First-principles data

Compound	System	Theory	Remark	Result
the aqueous cleavage of the Ge-Si bond of Ge(SiH3)(OH)2-SiH3 (a cluster model of SiGe) by H3PO4	3 further explicit waters, etchant at 1 mol/L, direct path with no adduct	r2SCAN-D4/SMD//B3LYP-D4	this method missed its lab check; the change with temperature is unreliable; ωB97M-V's barriers for Ge and SiGe are far above those from measured etch rates	log10 of the Eyring rate per bond in s⁻¹ (80 °C, 1 mol/L of etchant) -10.7; log10 of the Eyring rate per bond in s⁻¹ (160 °C, 1 mol/L of etchant) -8.5
rupture of the Si–O linkage of Si(OH)F2-OSiH3 (a molecular model of SiO2) in water on attack by HO2⁻ (whose O–O linkage stays intact)	3 further explicit waters, etchant at 1 mol/L, associative path	ωB97M-V/C-PCM//B3LYP-D4	this method missed its lab check; the change with temperature is unreliable	log10 of the Eyring rate per bond in s⁻¹ (80 °C, 1 mol/L of etchant) 0.6